Calculated properties

At the r2SCAN level, Hf2Ti3Zn3 [Pmmm, orthorhombic] shows a C44 of 81.9 GPa, a C55 of 92.0 GPa and a C66 of 50.9 GPa. At the r2SCAN level, Ti2NbAuN [P4/mmm, tetragonal] shows a calculated energy band gap of 0.00 eV.